Calculations on HCOOH on Si0.5Ge0.5(100)-(2×1):H, one H on every dimer atom (undissociated, 0.82 molecules/nm²) with r2SCAN+rVV10 (remark: not checked against measurements; one random arrangement of the alloy; at best metastable, as a reacted form is lower in r2SCAN+rVV10) yield an E_slab+ads − E_slab − E_ads,free of -0.33 eV. With ωB97X-D3(BJ), we obtain for gaseous FeF(CO)4⁺ (quintet, cation of: tetracarbonylfluoroiron) (remark: a ground state's spin is unsure) a R_Fe–F of 1.761 Å, a shortest centre–ligand Fe–C bond distance of 2.206 Å, a center-to-ligand d_max(Fe–C) of 2.314 Å, a smallest C–Fe–C valence angle of 90 °, a maximum C–Fe–C valence angle of 179 ° and a minimum C-Fe-F angle of 90 °. With HSE06 hybrid DFT, we obtain for H at an interstitial site near the interface between (001)-oriented silicon and its SiO2 overlayer in model 2 (0.1 Å from interface 2 into the Si, q = +1: bonded to 2 Si, q = -1: bonded to 1 Si) (remark: one site in one model; its depth differs with its charge; this method missed its lab check; includes rebonding) a mass-weighted atomic displacement on charge capture or emission, ΔQ (0/-1) of 7.9 amu^½ Å. With LAK + Boltzmann transport with a constant mean free path, we obtain for SrMgIn3 (I-4m2) (r2SCAN structure) (remark: not checked against measurements) an orbital MR (B ⊥ I, Bλ = 100 T nm, three-axis average) of 0.94 %, an orbital MR (B ⊥ I, Bλ = 1000 T nm, three-axis average) of 31 %, a longitudinal orbital magnetoresistance Δρ/ρ at Bℓ = 100 T nm, averaged over three axes of 0.32 % and a longitudinal orbital magnetoresistance Δρ/ρ at Bℓ = 1000 T nm, averaged over three axes of 9.3 %. With PBE0-D3(BJ)//ωB97X-D3(BJ), we obtain for gaseous InMe2(SMe) (name: (methanethiolato)dimethylindium) (remark: not checked against measurements) an IE_v of 8.45 eV, an adiabatic ionization energy of 7.91 eV, an adiabatic electron affinity Eea of 0.55 eV and an anion vertical detachment energy of 1.36 eV. Calculations on w-GaN:Lu with Lu at 8.33% of cation sites ((0001) layer biaxially strained by +2%, one quasi-random Ga44Lu4N48 structure, one polar domain) with DFT (PBEsol) (remark: the same calculation in r2SCAN+rVV10 missed its lab check) yield an effective piezoelectric coefficient d33,f of a clamped film along the film normal of 4.69 pm/V. Calculations on KHg (P-1) (r2SCAN structure, axes a < b < c) with r2SCAN + Boltzmann transport with a constant relaxation time (remark: this method missed its lab check on Hall coefficients for a constant mean free path; a component's sign depends on the scattering that is assumed; so anisotropic that a polycrystal's value can lie far from the mean) yield a direction-averaged ordinary low-field Hall coefficient RH at 295 K (negative for electrons) of -9.63 ×10⁻¹⁰ m³/C. Calculations on Na1 O4 Pt3 (Pm-3n) (after r2SCAN structural relaxation) with r2SCAN + Boltzmann transport with a constant mean free path (remark: this method missed its lab check; the bands' parts of the mean Hall coefficient nearly cancel, so unequal scattering could change even its sign) yield an ordinary Hall coefficient for ωcτ ≪ 1 at 295 K (RH < 0 for electrons) of 0.119 ×10⁻¹⁰ m³/C.